First-principles data

Within r2SCAN, Ce2EuS2F4 in I4/mmm is found to have an electrons per atom (filled shells, Eu 4f) of 6.8, a band centre from the Fermi level (filled shells, Eu 4f) of -0.36 eV, an electrons per atom (filled shells, S 3p) of 4.6, a band centre from the Fermi level (filled shells, S 3p) of -3.78 eV, an electrons per atom (filled shells, F 2p) of 5.5 and a band centre from the Fermi level (filled shells, F 2p) of -7.42 eV.
Within r2SCAN, HfIr2Cu in P4/mmm is found to have an electrons per atom (filled shells, Hf 5d) of 3.1, a band centre from the Fermi level (filled shells, Hf 5d) of -3.39 eV, an electrons per atom (filled shells, Ir 5d) of 8.1, a band centre from the Fermi level (filled shells, Ir 5d) of -2.80 eV, an electrons per atom (filled shells, Cu 3d) of 9.6 and a band centre from the Fermi level (filled shells, Cu 3d) of -3.00 eV.
C13H15IO4 in P1 was studied in r2SCAN+rVV10, where its electrons per atom (filled shells, I 5p) equals 5.0 and its band centre from the valence band top (filled shells, I 5p) equals -1.17 eV.
TaMo2Te6 in C2/m was studied in r2SCAN+rVV10, where its electrons per atom (filled shells, Te 5p) equals 4.1 and its band centre from the Fermi level (filled shells, Te 5p) equals -3.39 eV.
Mg2PdSn in Pmmn was studied in r2SCAN, where its electrons per atom (filled shells, Pd 4d) equals 9.5, its band centre from the Fermi level (filled shells, Pd 4d) equals -3.30 eV, its electrons per atom (filled shells, Sn 5s) equals 1.7, its band centre from the Fermi level (filled shells, Sn 5s) equals -7.80 eV, its electrons per atom (filled shells, Sn 5p) equals 3.8 and its band centre from the Fermi level (filled shells, Sn 5p) equals -3.25 eV.
Within r2SCAN+rVV10, Pb3SnCl8 in C2 is found to have an electrons per atom (filled shells, Cl 3p) of 5.5 and a band centre from the valence band top (filled shells, Cl 3p) of -2.29 eV.
Within r2SCAN+rVV10, Ba4SnSbO in Cmcm is found to have an electrons per atom (filled shells, Ba 5p) of 5.9, a band centre from the Fermi level (filled shells, Ba 5p) of -13.50 eV, an electrons per atom (filled shells, Sn 5s) of 1.7, a band centre from the Fermi level (filled shells, Sn 5s) of -6.19 eV, an electrons per atom (filled shells, Sn 5p) of 3.9 and a band centre from the Fermi level (filled shells, Sn 5p) of -0.61 eV.
Nb2CoPt9 in P4/mmm was studied in r2SCAN, where its electrons per atom (filled shells, Nb 4d) equals 4.1, its band centre from the Fermi level (filled shells, Nb 4d) equals -4.10 eV, its electrons per atom (filled shells, Co 3d) equals 7.6, its band centre from the Fermi level (filled shells, Co 3d) equals -2.57 eV, its electrons per atom (filled shells, Pt 5d) equals 8.9 and its band centre from the Fermi level (filled shells, Pt 5d) equals -3.97 eV.
BaCaZn2Si2 in P-3m1 was studied in r2SCAN, where its electrons per atom (filled shells, Ba 5p) equals 6.0, its band centre from the Fermi level (filled shells, Ba 5p) equals -13.79 eV, its electrons per atom (filled shells, Zn 3d) equals 10, its band centre from the Fermi level (filled shells, Zn 3d) equals -7.56 eV, its electrons per atom (filled shells, Si 3p) equals 4.2 and its band centre from the Fermi level (filled shells, Si 3p) equals -2.05 eV.
Within r2SCAN, LaMgGa in Pnma is found to have an electrons per atom (filled shells, La 5d) of 2.3, a band centre from the Fermi level (filled shells, La 5d) of -1.76 eV, an electrons per atom (filled shells, La 4f) of 0.1, a band centre from the Fermi level (filled shells, La 4f) of -1.11 eV, an electrons per atom (filled shells, Ga 4s) of 1.3 and a band centre from the Fermi level (filled shells, Ga 4s) of -6.15 eV.
Cs5Sb2I2 in Cmce was studied in r2SCAN+rVV10, where its electrons per atom (filled shells, I 5p) equals 5.7 and its band centre from the Fermi level (filled shells, I 5p) equals -3.58 eV.
Sr2AgAu6Ge in C2/m was studied in r2SCAN, where its electrons per atom (filled shells, Ag 4d) equals 9.8, its band centre from the Fermi level (filled shells, Ag 4d) equals -4.84 eV, its electrons per atom (filled shells, Au 5d) equals 9.8, its band centre from the Fermi level (filled shells, Au 5d) equals -4.59 eV, its electrons per atom (filled shells, Ge 4s) equals 1.7 and its band centre from the Fermi level (filled shells, Ge 4s) equals -8.77 eV.
Y4Pt2Zn5 in P2/m was studied in r2SCAN, where its electrons per atom (filled shells, Y 4d) equals 2.4, its band centre from the Fermi level (filled shells, Y 4d) equals -2.27 eV, its electrons per atom (filled shells, Pt 5d) equals 9.0, its band centre from the Fermi level (filled shells, Pt 5d) equals -3.71 eV, its electrons per atom (filled shells, Zn 3d) equals 10 and its band centre from the Fermi level (filled shells, Zn 3d) equals -7.29 eV.
Ba8AgAu2N in Cmmm was studied in r2SCAN, where its electrons per atom (filled shells, Ba 5p) equals 6.0, its band centre from the Fermi level (filled shells, Ba 5p) equals -14.46 eV, its electrons per atom (filled shells, Ag 4d) equals 9.9, its band centre from the Fermi level (filled shells, Ag 4d) equals -5.17 eV, its electrons per atom (filled shells, Au 5d) equals 9.8 and its band centre from the Fermi level (filled shells, Au 5d) equals -4.76 eV.
Within r2SCAN, Nb14WGa in P4/mmm is found to have an electrons per atom (filled shells, Nb 4d) of 4.2, a band centre from the Fermi level (filled shells, Nb 4d) of -1.78 eV, an electrons per atom (filled shells, W 5d) of 4.9, a band centre from the Fermi level (filled shells, W 5d) of -2.05 eV, an electrons per atom (filled shells, Ga 4s) of 1.1 and a band centre from the Fermi level (filled shells, Ga 4s) of -7.11 eV.
Ca3Sc2Bi4 in C2/m was studied in r2SCAN+rVV10, where its electrons per atom (filled shells, Sc 3d) equals 1.8, its band centre from the Fermi level (filled shells, Sc 3d) equals -2.09 eV, its electrons per atom (filled shells, Bi 6s) equals 1.8, its band centre from the Fermi level (filled shells, Bi 6s) equals -11.01 eV, its electrons per atom (filled shells, Bi 6p) equals 4.4 and its band centre from the Fermi level (filled shells, Bi 6p) equals -2.47 eV.
Li5CeTe4 in Immm was studied in r2SCAN+rVV10, where its electrons per atom (filled shells, Ce 5d) equals 1.9, its electrons per atom (filled shells, Ce 4f) equals 1.3, its band centre from the valence band top (filled shells, Ce 4f) equals -0.17 eV, its electrons per atom (filled shells, Te 5s) equals 1.7, its band centre from the valence band top (filled shells, Te 5s) equals -10.76 eV and its electrons per atom (filled shells, Te 5p) equals 5.0.
Ba2Pt3Ga in Pmm2 was studied in r2SCAN, where its electrons per atom (filled shells, Ba 5p) equals 6.0, its band centre from the Fermi level (filled shells, Ba 5p) equals -13.39 eV, its electrons per atom (filled shells, Pt 5d) equals 9.3, its band centre from the Fermi level (filled shells, Pt 5d) equals -2.82 eV, its electrons per atom (filled shells, Ga 4s) equals 1.5 and its band centre from the Fermi level (filled shells, Ga 4s) equals -6.42 eV.
Within r2SCAN+rVV10, CaSn3I8 in R-3m is found to have an electrons per atom (filled shells, Sn 5s) of 2.0, a band centre from the valence band top (filled shells, Sn 5s) of -5.42 eV, an electrons per atom (filled shells, Sn 5p) of 1.7, an electrons per atom (filled shells, I 5p) of 5.3 and a band centre from the valence band top (filled shells, I 5p) of -2.18 eV.
Ca2CoC in I-42d was studied in r2SCAN, where its electrons per atom (filled shells, Co 3d) equals 7.9, its band centre from the Fermi level (filled shells, Co 3d) equals -1.92 eV, its electrons per atom (filled shells, C 2p) equals 3.9 and its band centre from the Fermi level (filled shells, C 2p) equals -2.89 eV.
Within r2SCAN, TiPd5Al4 in P4/mmm is found to have an electrons per atom (filled shells, Ti 3d) of 2.7, a band centre from the Fermi level (filled shells, Ti 3d) of -1.69 eV, an electrons per atom (filled shells, Pd 4d) of 9.3, a band centre from the Fermi level (filled shells, Pd 4d) of -4.10 eV, an electrons per atom (filled shells, Al 3p) of 2.2 and a band centre from the Fermi level (filled shells, Al 3p) of -4.32 eV.
Sr5IrAg in C2/c was studied in r2SCAN, where its electrons per atom (filled shells, Ir 5d) equals 9.0, its band centre from the Fermi level (filled shells, Ir 5d) equals -1.81 eV, its electrons per atom (filled shells, Ag 4d) equals 9.9 and its band centre from the Fermi level (filled shells, Ag 4d) equals -4.96 eV.
Sr2Pd7ZnP3 in I-4m2 was studied in r2SCAN, where its electrons per atom (filled shells, Pd 4d) equals 9.4, its band centre from the Fermi level (filled shells, Pd 4d) equals -3.11 eV, its electrons per atom (filled shells, Zn 3d) equals 10, its band centre from the Fermi level (filled shells, Zn 3d) equals -7.00 eV, its electrons per atom (filled shells, P 3p) equals 3.9 and its band centre from the Fermi level (filled shells, P 3p) equals -3.68 eV.
Within r2SCAN, Sr2Pd2Ga in Fdd2 is found to have an electrons per atom (filled shells, Pd 4d) of 9.5, a band centre from the Fermi level (filled shells, Pd 4d) of -2.99 eV, an electrons per atom (filled shells, Ga 4s) of 1.4, a band centre from the Fermi level (filled shells, Ga 4s) of -6.28 eV, an electrons per atom (filled shells, Ga 4p) of 2.7 and a band centre from the Fermi level (filled shells, Ga 4p) of -2.03 eV.